DFT results

Crystal  Symmetry  System  Theory  Remark  Highest-frequency Γ mode without LO–TO splitting [cm^-1]
tetragonal Ru4Au5  I4/mmm  -  SevenNet-l3i5 (machine-learned potential)  without LO-TO splitting  263
CoPt2Pd5  I4/mmm  -  EAM (force field)  without LO-TO splitting  223
tetragonal NiAg6Al  P4/mmm  -  EAM (force field)  without LO-TO splitting  234
orthorhombic ordered CdSe0.125Te0.875  Pmm2  -  Stillinger-Weber (force field)  without LO-TO splitting  230
tetragonal ordered Ba0.25Sr0.5Ca0.25MgCoGe2  I4/mmm  -  MACE-MPA-0 (machine-learned potential)  without LO-TO splitting  366
trigonal FrCsNaSb  P-3m1  -  PET-MAD-S 1.6+D3(BJ) (machine-learned potential)  without LO-TO splitting  133
orthorhombic Sc4Cu3Pd  Cmmm  -  PET-OMat-S (machine-learned potential)  without LO-TO splitting  246
UFe3B2  P6/mmm  +4.5% biaxial strain in the (0001) plane  CHGNet 0.3.0 (machine-learned potential)  without LO-TO splitting  498
Ca3SeTe2  P-3m1  -  AM05  without LO-TO splitting  230
rhombohedral ordered Cd0.5Hg0.5Se0.5Te0.5  R3m  -  r2SCAN  without LO-TO splitting  172
tetragonal ordered Hf0.5Zr0.5Si  P4/mmm  -  r2SCAN  without LO-TO splitting  355
tetragonal Ga3PBi2  P4/mmm  -  PET-MAD-S 1.6 (machine-learned potential)  without LO-TO splitting  148